Simulation summary

Within G0W0@ωB97X-D3(BJ)//ωB97X-D3(BJ), gaseous c-C4H2F4 (name: 3,3,4,4-tetrafluorocyclobutene) is found to have a binding energy of occupied level 1 (counted from the highest, with levels of like energy grouped) of 12.0 eV, a binding energy of occupied level 2 (counted from the highest, with levels of like energy grouped) of 12.4 eV, a binding energy of occupied level 3 (counted from the highest, with levels of like energy grouped) of 13.5 eV, a binding energy of occupied level 4 (counted from the highest, with levels of like energy grouped) of 15.0 eV, a binding energy of occupied level 5 (counted from the highest, with levels of like energy grouped) of 15.1 eV and a binding energy of occupied level 6 (counted from the highest, with levels of like energy grouped) of 15.6 eV.

gaseous MoO(NMe2)2 (name: bis(dimethylamido)oxomolybdenum) was studied in G0W0@ωB97X-D3(BJ)//ωB97X-D3(BJ) (remark: not checked against measurements), where its binding energy of occupied level 1 (counted from the highest, with levels of like energy grouped) equals 6.4 eV, its binding energy of occupied level 2 (counted from the highest, with levels of like energy grouped) equals 8.8 eV, its binding energy of occupied level 3 (counted from the highest, with levels of like energy grouped) equals 9.7 eV, its binding energy of occupied level 4 (counted from the highest, with levels of like energy grouped) equals 10.6 eV, its binding energy of occupied level 5 (counted from the highest, with levels of like energy grouped) equals 12.0 eV and its binding energy of occupied level 6 (counted from the highest, with levels of like energy grouped) equals 12.2 eV.

Within G0W0@ωB97X-D3(BJ)//ωB97X-D3(BJ), gaseous Al(vinyl)Cl (name: chloro(vinyl)aluminium) (remark: not checked against measurements) is found to have a binding energy of occupied level 1 (counted from the highest, with levels of like energy grouped) of 8.2 eV, a binding energy of occupied level 2 (counted from the highest, with levels of like energy grouped) of 10.6 eV, a binding energy of occupied level 3 (counted from the highest, with levels of like energy grouped) of 11.2 eV, a binding energy of occupied level 4 (counted from the highest, with levels of like energy grouped) of 11.7 eV, a binding energy of occupied level 5 (counted from the highest, with levels of like energy grouped) of 12.0 eV and a binding energy of occupied level 6 (counted from the highest, with levels of like energy grouped) of 13.9 eV.

Within G0W0@ωB97X-D3(BJ)//ωB97X-D3(BJ), gaseous InH2 (name: indium dihydride) (remark: not checked against measurements) is found to have a binding energy of occupied level 1 (counted from the highest, with levels of like energy grouped) of 7.7 eV, a binding energy of occupied level 2 (counted from the highest, with levels of like energy grouped) of 10.3 eV, a binding energy of occupied level 3 (counted from the highest, with levels of like energy grouped) of 11.0 eV, a binding energy of occupied level 4 (counted from the highest, with levels of like energy grouped) of 13.5 eV, a binding energy of occupied level 5 (counted from the highest, with levels of like energy grouped) of 14.2 eV and a binding energy of occupied level 6 (counted from the highest, with levels of like energy grouped) of 24.7 eV.

gaseous C2H3Cl (name: chloroethylene) was studied in G0W0@ωB97X-D3(BJ)//ωB97X-D3(BJ), where its binding energy of occupied level 1 (counted from the highest, with levels of like energy grouped) equals 10.2 eV, its binding energy of occupied level 2 (counted from the highest, with levels of like energy grouped) equals 11.8 eV, its binding energy of occupied level 3 (counted from the highest, with levels of like energy grouped) equals 13.3 eV, its binding energy of occupied level 4 (counted from the highest, with levels of like energy grouped) equals 13.8 eV, its binding energy of occupied level 5 (counted from the highest, with levels of like energy grouped) equals 15.7 eV and its binding energy of occupied level 6 (counted from the highest, with levels of like energy grouped) equals 16.8 eV.

gaseous GeCl(OH) (name: chloro(hydroxo)germanium) was studied in G0W0@ωB97X-D3(BJ)//ωB97X-D3(BJ), where its binding energy of occupied level 1 (counted from the highest, with levels of like energy grouped) equals 10.7 eV, its binding energy of occupied level 2 (counted from the highest, with levels of like energy grouped) equals 11.8 eV, its binding energy of occupied level 3 (counted from the highest, with levels of like energy grouped) equals 12.8 eV, its binding energy of occupied level 4 (counted from the highest, with levels of like energy grouped) equals 13.1 eV, its binding energy of occupied level 5 (counted from the highest, with levels of like energy grouped) equals 15.7 eV and its binding energy of occupied level 6 (counted from the highest, with levels of like energy grouped) equals 18.5 eV.

Within G0W0@ωB97X-D3(BJ)//ωB97X-D3(BJ), gaseous InOCl (name: chlorooxoindium) is found to have a binding energy of occupied level 1 (counted from the highest, with levels of like energy grouped) of 9.9 eV.

Within G0W0@ωB97X-D3(BJ)//ωB97X-D3(BJ), gaseous Co(SiH3) (name: (silyl)cobalt) (remark: not checked against measurements) is found to have a binding energy of occupied level 1 (counted from the highest, with levels of like energy grouped) of 7.5 eV, a binding energy of occupied level 2 (counted from the highest, with levels of like energy grouped) of 8.3 eV, a binding energy of occupied level 3 (counted from the highest, with levels of like energy grouped) of 8.5 eV, a binding energy of occupied level 4 (counted from the highest, with levels of like energy grouped) of 9.2 eV, a binding energy of occupied level 5 (counted from the highest, with levels of like energy grouped) of 9.8 eV and a binding energy of occupied level 6 (counted from the highest, with levels of like energy grouped) of 10.1 eV.

gaseous CoEt(CO)3 (name: tricarbonyl(ethyl)cobalt) was studied in G0W0@ωB97X-D3(BJ)//ωB97X-D3(BJ) (remark: not checked against measurements), where its binding energy of occupied level 1 (counted from the highest, with levels of like energy grouped) equals 7.8 eV, its binding energy of occupied level 2 (counted from the highest, with levels of like energy grouped) equals 8.0 eV, its binding energy of occupied level 3 (counted from the highest, with levels of like energy grouped) equals 9.0 eV, its binding energy of occupied level 4 (counted from the highest, with levels of like energy grouped) equals 9.3 eV, its binding energy of occupied level 5 (counted from the highest, with levels of like energy grouped) equals 9.3 eV and its binding energy of occupied level 6 (counted from the highest, with levels of like energy grouped) equals 12.9 eV.

gaseous ZnBrI (name: bromoiodozinc) was studied in G0W0@ωB97X-D3(BJ)//ωB97X-D3(BJ), where its binding energy of occupied level 1 (counted from the highest, with levels of like energy grouped) equals 10.2 eV.

Within G0W0@ωB97X-D3(BJ)//ωB97X-D3(BJ), gaseous TiCl4(thf) (name: tetrachloro(tetrahydrofuran)titanium) (remark: not checked against measurements) is found to have a binding energy of occupied level 1 (counted from the highest, with levels of like energy grouped) of 10.8 eV, a binding energy of occupied level 2 (counted from the highest, with levels of like energy grouped) of 11.1 eV, a binding energy of occupied level 3 (counted from the highest, with levels of like energy grouped) of 11.4 eV, a binding energy of occupied level 4 (counted from the highest, with levels of like energy grouped) of 11.4 eV, a binding energy of occupied level 5 (counted from the highest, with levels of like energy grouped) of 12.1 eV and a binding energy of occupied level 6 (counted from the highest, with levels of like energy grouped) of 12.5 eV.

gaseous HfCpF (name: (cyclopentadienyl)fluorohafnium) was studied in G0W0@ωB97X-D3(BJ)//ωB97X-D3(BJ) (remark: not checked against measurements; spin-contaminated), where its binding energy of occupied level 1 (counted from the highest, with levels of like energy grouped) equals 6.5 eV, its binding energy of occupied level 2 (counted from the highest, with levels of like energy grouped) equals 9.6 eV, its binding energy of occupied level 3 (counted from the highest, with levels of like energy grouped) equals 13.7 eV, its binding energy of occupied level 4 (counted from the highest, with levels of like energy grouped) equals 13.7 eV, its binding energy of occupied level 5 (counted from the highest, with levels of like energy grouped) equals 13.9 eV and its binding energy of occupied level 6 (counted from the highest, with levels of like energy grouped) equals 14.3 eV.